Task: estimate the DFT (PBEsol) result for CGe2Si2 (space group R3m).
Answer: elastic constant C33 245.8 GPa, elastic constant C44 48.06 GPa, Poisson's ratio (Hill) 0.283, empirical Vickers hardness estimate 6.918 GPa, longitudinal wave velocity of the polycrystalline aggregate 5.968 km/s and speed of sound (shear waves, polycrystal) 3.281 km/s

Task: estimate the DFT (PBEsol) result for RbNaPtH2 (space group R3m).
Answer: elastic constant C33 14.89 GPa, elastic constant C44 3.70 GPa, Poisson's ratio (Hill) 0.337, longitudinal wave velocity of the polycrystalline aggregate 2.119 km/s, speed of sound (shear waves, polycrystal) 1.050 km/s and θD^el 121.3 K

Task: estimate the DFT (PBEsol) result for ordered Ge3.5Si2.5C (space group R3m).
Answer: elastic constant C33 217.3 GPa, elastic constant C44 53.67 GPa, Poisson's ratio (Hill) 0.246, empirical Vickers hardness estimate 8.274 GPa, longitudinal wave velocity of the polycrystalline aggregate 6.149 km/s and speed of sound (shear waves, polycrystal) 3.567 km/s

Task: estimate the rVV10 result for Hf3S2Se2Te2 (space group P3m1).
Answer: elastic constant C33 41.53 GPa, elastic constant C44 10.22 GPa and Poisson's ratio (Hill) 0.244

Task: estimate the DFT (PBEsol) result for Al7P2As4Sb (space group R3m).
Answer: elastic constant C33 141.9 GPa, elastic constant C44 33.89 GPa, Poisson's ratio (Hill) 0.271, empirical Vickers hardness estimate 5.889 GPa, longitudinal wave velocity of the polycrystalline aggregate 5.979 km/s and speed of sound (shear waves, polycrystal) 3.351 km/s

Task: estimate the DFT (PBEsol) result for V2TiSiC4 (space group P3m1).
Answer: elastic constant C33 315.2 GPa, elastic constant C44 47.67 GPa, Poisson's ratio (Hill) 0.348, longitudinal wave velocity of the polycrystalline aggregate 8.438 km/s, speed of sound (shear waves, polycrystal) 4.070 km/s and θD^el 606.2 K

Task: estimate the DFT (PBEsol) result for YInAl2N4 (space group I-4).
Answer: elastic constant C33 165.4 GPa, elastic constant C44 98.04 GPa, Poisson's ratio (Hill) 0.336, longitudinal wave velocity of the polycrystalline aggregate 6.873 km/s, speed of sound (shear waves, polycrystal) 3.418 km/s and θD^el 483.5 K

Q: What does DFT (PBEsol) give for LaYCu2O4 (space group P-3m1)?
A: The elastic constant C33 is 240.6 GPa, the elastic constant C44 is 11.37 GPa and the Poisson's ratio (Hill) is 0.387.

Task: estimate the DFT (PBEsol) result for ordered W1.5Mo0.5AlC (space group P3m1).
Answer: elastic constant C33 374.3 GPa, elastic constant C44 145.1 GPa, Poisson's ratio (Hill) 0.274, longitudinal wave velocity of the polycrystalline aggregate 5.682 km/s, speed of sound (shear waves, polycrystal) 3.170 km/s and θD^el 446.3 K

Q: What does DFT (PBEsol) give for ordered Hg0.5Zn0.5S (space group I-42d)?
A: The elastic constant C33 is 85.49 GPa, the elastic constant C44 is 34.06 GPa, the Poisson's ratio (Hill) is 0.344, the longitudinal wave velocity of the polycrystalline aggregate is 4.033 km/s, the speed of sound (shear waves, polycrystal) is 1.966 km/s and the θD^el is 234.6 K.

Q: What does DFT (PBEsol) give for BaSrPdSi (space group R3m)?
A: The elastic constant C33 is 23.76 GPa, the elastic constant C44 is 2.14 GPa, the ħω_p (directional average) is 2.474 eV, the in-plane Drude plasma frequency is 2.954 eV, the unscreened plasma frequency along c is 0.955 eV and the bulk resistivity × MFP, directional mean is 34.36 10⁻¹⁶ Ω m².

Q: What does DFT-LDA give for CaAuSb (space group P63mc)?
A: The elastic constant C33 is 87.36 GPa, the elastic constant C44 is 44.17 GPa, the Poisson's ratio (Hill) is 0.287, the longitudinal wave velocity of the polycrystalline aggregate is 3.756 km/s, the speed of sound (shear waves, polycrystal) is 2.051 km/s and the θD^el is 239.8 K.

Task: estimate the DFT (PBEsol) result for Lu4SnN2S (space group P-6m2).
Answer: elastic constant C33 242.2 GPa, elastic constant C44 88.32 GPa, Poisson's ratio (Hill) 0.221, longitudinal wave velocity of the polycrystalline aggregate 4.723 km/s, speed of sound (shear waves, polycrystal) 2.829 km/s and θD^el 361.2 K

Task: estimate the r2SCAN meta-GGA result for Na2MgSiTe4 (space group I-4) (remark: doubtful: it relaxed to a cell whose proportions differ from the given one's by over 8%).
Answer: elastic constant C33 17.16 GPa, elastic constant C44 11.11 GPa, Poisson's ratio (Hill) 0.383, longitudinal wave velocity of the polycrystalline aggregate 2.708 km/s, speed of sound (shear waves, polycrystal) 1.180 km/s and θD^el 121.9 K

Q: What does DFT (PBEsol) give for NbNiGe (space group I4/mmm)?
A: The elastic constant C33 is 367.0 GPa, the elastic constant C44 is 90.21 GPa, the ħω_p (directional average) is 3.009 eV, the in-plane Drude plasma frequency is 2.662 eV, the unscreened plasma frequency along c is 3.604 eV and the bulk resistivity × MFP, directional mean is 15.73 10⁻¹⁶ Ω m².

Q: What does DFT (PBEsol) give for V3MoRu2 (space group P4/mmm)?
A: The elastic constant C33 is 445.9 GPa, the elastic constant C44 is 99.60 GPa, the ħω_p (directional average) is 4.045 eV, the in-plane Drude plasma frequency is 4.257 eV, the unscreened plasma frequency along c is 3.583 eV and the bulk resistivity × MFP, directional mean is 10.49 10⁻¹⁶ Ω m².